Within r2SCAN, Sc₂Si in I4/mcm, #140 is found to have a theoretical density of 3.22 g/cm^3, a cohesion energy of 4.85 eV per atom and a DOS at EF of 0.675 per eV per atom.

AlSnTaO₆ in P2, #3 was studied in r2SCAN+rVV10, where its ΔEf equals -2.79 eV per atom.

Within r2SCAN+U, K₅Ti₃F₁₄ in P4/mnc, #128 is found to have a ΔEf of -3.46 eV per atom.

Within r2SCAN+rVV10, NbCo2 in C2/m is found to have a theoretical density of 8.86 g/cm^3, a signed distance to the hull of all other phases (positive above) of 64 meV atom⁻¹, a cohesion energy of 5.60 eV per atom and a DOS at EF of 0.52 per eV per atom.

Within r2SCAN, MgMn₂Pd₃ in P2/m, #10 is found to have a theoretical density of 8.34 g/cm^3, a signed distance to the hull of all other phases (positive above) of 17 meV atom⁻¹, a cohesion energy of 4.00 eV per atom and a DOS at EF of 0.19 per eV per atom.

Hf₃WN₆ in I2₁2₁2₁, #24 (treated as non-magnetic) was studied in r2SCAN, where its V/N equals 12.2 A^3/atom.

Bi₄Se₅ in P3̄m1, #164 was studied in r2SCAN+rVV10, where its ΔEf equals -0.30 eV per atom.

Within r2SCAN+U, MgScGaO₄ in Imma, #74 is found to have a theoretical density of 4.32 g/cm^3.

Within G0W0 with the Bethe-Salpeter equation (from r2SCAN), Ge3SiO8 in P3221 is found to have a theoretical optical energy gap from BSE on top of G0W0 of 6.48 eV, an energy of the lowest-lying direct excitonic state at the G₀W₀+BSE level of 6.54 eV and a theoretical exciton binding energy included in the optical gap of 0.84 eV.

the (010) Nb₄Mo₂AlBi surface in Pmmm, #47 was studied in r2SCAN, where its surface formation energy equals 2.01 J/m².

Within r2SCAN+rVV10, Mg₃O₂Se in Cmcm, #63 is found to have a theoretical density of 3.65 g/cm^3, a signed distance to the hull of all other phases (positive above) of 76 meV atom⁻¹ and a cohesion energy of 4.74 eV per atom.

Within r2SCAN+rVV10, SnTaO4 in C2/c is found to have a magnetic moment of 0.00 Bohr magnetons per atom.

La2V5Sb3 in Amm2 was studied in r2SCAN+rVV10 (remark: the magnetic order is undecided), where its largest site-resolved magnetic moment equals 1.62 μB, its magnetic polarization J equals 0.02 T and its absolute value of the spin polarization at EF equals 1 %.

Within r2SCAN+U, MgMn₂MoO₆ in Pna2₁, #33 is found to have a V/N of 11.5 A^3/atom.

Within r2SCAN+rVV10, NaCl-type LiBr is found to have a modulus of rigidity of 20 GPa and a Young's modulus of elasticity of 49 GPa. Measurements on it find a shear modulus of 15.02 GPa (NaCl structure, polycrystal, 298 K, Voigt-Reuss-Hill average of single-crystal constants, from single-crystal elastic constants) and a Young's modulus of 37.67 GPa (NaCl structure, polycrystal, 298 K, Voigt-Reuss-Hill average of single-crystal constants, from single-crystal elastic constants).

ZnMn₃Te₄ in P4/nmm, #129 was studied in HSE06, where its theoretical VBM–CBM gap equals 1.45 eV.